At the r²SCAN+D4+SOC level, the (10-11) facet of hexagonal NaHg₂ (space group P6/mmm, #191) (10.7 Å thick film) shows a work function of 3.38 eV. According to PBEsol, a 2D sheet of In₃Te₂S (remark: doubtful) has an electron affinity of 4.40 eV. According to PBEsol, triclinic Pd₄Te₃SeS₄ (space group P1, #1) has a formation energy of -0.28 eV/atom. According to PBE0@PBE, the (10-10) surface of wurtzite AlN (space group P63mc) (5.4 Å film) has an ionization energy of 7.00 eV. Experimentally, AlN (P63mc) has an ionisation energy of 9.5 eV (air-exposed epitaxial film, unchanged after sputter and anneal, synchrotron ARUPS). According to PBE0+D3(BJ), hexagonal WN₂ (space group P-6m2, #187) has a theoretical band gap of 2.37 eV. According to optB88-vdW, As_Sn in tetragonal Pt₆GaSn (space group P4/mmm, #123) (on 1 of 4 sublattice sites) (remark: doubtful: it includes the strain energy of another functional's geometry) has a substitution energy of 1.27 eV. According to PBE, the (010) facet of orthorhombic CuSe₂ (9.2 Å thick film) has a density of states within about 0.2 eV of the Fermi level of 0.481 states/eV per atom. At the r²SCAN level, monoclinic Cd₂Zn₄S₃TeSe₂ (space group Cm, #8) shows a formation energy of -0.77 eV/atom. According to RPBE, the (100) facet of tetragonal IrGa₃ (space group P4₂/mnm, #136) (16.2 Å thick film) has a work function of 4.36 eV. At the PBE level, SnSi4Ge2C3 (space group Imm2) shows a density of states within about 0.4 eV of the Fermi level of 0.076 states/eV per atom and an energy of mixing from SnSi4Ge5 and SnSi4C5 in the Imm2 structure of 333.6 meV/atom. At the r²SCAN level, cubic GaB₃P₄ (space group P-43m, #215) (remark: doubtful: it includes the strain energy of another functional's geometry) shows an energy of mixing from GaP and BP in the F-43m structure of 224.9 meV/atom. According to PBE, the (110) facet of L10 AuAg (8.2 Å thick film) has a surface energy of 0.85 J/m2.